r2SCAN gives monoclinic Sr2YReO6 (space group P2_1/c, no. 14) a shortest Re–O distance of 1.94 Å, a shortest Y–O distance of 2.20 Å and a shortest Sr–O distance of 2.54 Å. r2SCAN+rVV10 predicts that Fr2HoAgBr6 (space group Fm-3m) has a shortest Ho–Br distance of 2.76 Å, a shortest Ag–Br distance of 2.82 Å and a shortest Fr–Br distance of 3.95 Å. r2SCAN+U predicts that monoclinic NaCrO(PO4) (space group C2/c, no. 15) has a shortest P–O distance of 1.54 Å, a shortest Cr–O distance of 1.78 Å and a shortest Na–O distance of 2.28 Å. r2SCAN predicts that MnPt5Bi (space group P4/mmm) has a shortest Mn–Pt distance of 2.76 Å, a shortest Pt–Pt bond length of 2.76 Å and a shortest Pt–Bi distance of 2.83 Å. r2SCAN gives tetragonal YPd6Zn (space group P4/mmm, no. 123) a shortest Pd–Pd bond length of 2.72 Å, a shortest Pd–Zn distance of 2.72 Å and a shortest Y–Pd distance of 2.85 Å. r2SCAN gives La2Mg2Sb2N (space group I4/mmm) a shortest Mg–N distance of 2.29 Å, a shortest La–N distance of 2.46 Å and a shortest Mg–Sb distance of 3.12 Å. r2SCAN predicts that monoclinic KTeOF3 (space group P2_1, no. 4) has a shortest Te–O distance of 1.80 Å, a shortest Te–F distance of 1.93 Å and a shortest K–F distance of 2.64 Å. r2SCAN+rVV10 gives monoclinic LaY5As6 (space group C2/m, no. 12) a shortest Y–As distance of 2.88 Å and a shortest La–As distance of 2.99 Å. r2SCAN predicts that orthorhombic Ti3Pd5 (space group Ibam, no. 72) has a shortest Ti–Pd distance of 2.61 Å. r2SCAN+rVV10 gives CsK2TlBr6 (space group R3) a shortest Tl–Br distance of 2.77 Å, a shortest K–Br distance of 3.18 Å and a shortest Cs–Br distance of 3.45 Å. r2SCAN gives tetragonal Ca2Sc2Sb2O (space group I4/mmm, no. 139) a shortest Sc–O distance of 2.20 Å, a shortest Ca–O distance of 2.78 Å and a shortest Sc–Sb distance of 3.08 Å. r2SCAN+U gives monoclinic Ag3CuF7 (space group Cc, no. 9) a shortest Cu–F distance of 1.90 Å and a shortest Ag–F distance of 2.08 Å. r2SCAN gives monoclinic K5Pb2F13 (space group C2/m, no. 12) a shortest Pb–F distance of 2.11 Å and a shortest K–F distance of 2.58 Å. r2SCAN predicts that tetragonal La15Y4Sc (space group P4/mmm, no. 123) has a shortest La–La bond length of 3.68 Å, a shortest La–Sc distance of 3.68 Å and a shortest La–Y distance of 3.73 Å. r2SCAN+rVV10 predicts that Cu3ScTe4 (space group P-43m) has a shortest Cu–Te distance of 2.62 Å and a shortest Sc–Te distance of 2.75 Å. r2SCAN+rVV10 gives BaSnS2 (space group Pmn21) a shortest Sn–S distance of 2.66 Å and a shortest Ba–S distance of 3.09 Å. r2SCAN predicts that orthorhombic Ni5Si (space group Cmmm, no. 65) has a shortest Ni–Ni bond length of 2.42 Å and a shortest Ni–Si distance of 2.42 Å. r2SCAN gives tetragonal Ba2CuAu4Ge3 (space group P-4m2, no. 115) a shortest Au–Ge distance of 2.61 Å, a shortest Cu–Au distance of 2.61 Å and a shortest Ba–Cu distance of 3.45 Å. r2SCAN+rVV10 gives orthorhombic AcI2Br (space group Cmcm, no. 63) a shortest Ac–Br distance of 3.06 Å and a shortest Ac–I distance of 3.40 Å. r2SCAN predicts that Sr6Ag5 (space group Immm) has a shortest Sr–Ag distance of 3.35 Å. r2SCAN+U gives orthorhombic MnVSb2O8 (space group Cmmm, no. 65) a shortest Mn–O distance of 1.96 Å, a shortest Sb–O distance of 1.97 Å and a shortest V–O distance of 2.00 Å. r2SCAN+rVV10 gives monoclinic OsBr6Cl2 (space group P2_1/c, no. 14) a shortest Os–Cl distance of 2.27 Å, a shortest Os–Br distance of 2.50 Å and a shortest Br–Br bond length of 2.54 Å. r2SCAN predicts that Sr2HgIrO6 (space group R-3) has a shortest Ir–O distance of 1.93 Å, a shortest Hg–O distance of 2.33 Å and a shortest Sr–O distance of 2.47 Å. r2SCAN gives tetragonal Y2Pd4ZnGe3 (space group P-4m2, no. 115) a shortest Pd–Ge distance of 2.40 Å, a shortest Pd–Zn distance of 2.51 Å and a shortest Y–Ge distance of 3.20 Å.